Computed values

We ran hybrid DFT (HSE06) on MgAuZn2Ge (No. 107) and found that its enthalpy of formation is -0.18 eV atom⁻¹. When BaLa2Ir (No. 166) is calculated with DFT-PBEsol, the enthalpy of formation is -0.38 eV atom⁻¹. We ran DFT (r2SCAN) on InGa2Al4P7 (No. 44) and found that its volume per atom is 21.1 Å³ per atom. We ran MACE-MPA-0 (machine-learned potential) on Ta2Nb3Hg (Cmmm) and found that its polycrystalline shear modulus in the Voigt-Reuss-Hill approximation is 44.40 GPa, its Young's modulus E in the Hill approximation is 123.0 GPa, its Poisson's ratio (Voigt–Reuss–Hill average) is 0.385, its polycrystalline P-wave velocity is 4.349 km s⁻¹, its shear sound speed (polycrystalline) is 1.881 km s⁻¹ and its elastic Debye temperature θ_D is 239.0 K. We ran MACE-MPA-0 (machine-learned potential) on Zr3S2Te2Se2 (P1) (P1 order with 60% unlike pairs) (remark: doubtful: it includes the strain energy of another functional's geometry) and found that its E − E(P1 order, 67% unlike pairs) is 0.190 meV/atom. We ran DFT (LDA) on ZrCoNiZn (No. 22) ((110) plane strained biaxially by +1.5%) and found that its mean density of states in a window of roughly ±0.2 eV centred on E_F is 0.647 states/eV per atom and its ⟨v_F⟩ is 3.285 10⁵ m/s. We ran PET-OMAD-S (machine-learned potential) on TiRuAl (No. 38) and found that its softest optical mode frequency at q = 0 (negative if unstable) is -45.52 1/cm. When CoNiGe2Si2 (No. 160) ((0001) plane strained biaxially by +2%) is calculated with vdW-DF2, the calculated electronic band gap is 0.00 eV.